Computed values

HSE03 run on TiO2(B) [C2/m, No. 12] finished: theoretical minimum vertical band gap = 4.340 eV; vs experiment: TiO2 (anatase, I41/amd): smallest direct gap = 3.5 eV